Calculated properties

BaHg (space group Pm-3m) / PBEsol / volume 34 Å³ per atom
EuReSbBi (space group I4/mmm, No. 139) / PBEsol / density 11.55 g/cm³ / mean distance to the nearest neighbour 2.940 Å / lattice constant a 4.284 Å / lattice constant c 20.95 Å / mean distance from the Eu site to its 12 nearest neighbours 3.319 Å
PbTi₂GeO₆ (space group P4mm, No. 99) / PBEsol / formation energy -2.4 eV per atom
Sb2Se3 (space group Pnma), -1.5% uniaxial strain along [010] / MACE-MPA-0+D3(BJ) (machine-learned potential) / energy relative to the unstrained cell 0.794 meV/atom / uniaxial stress, positive in tension -0.624 GPa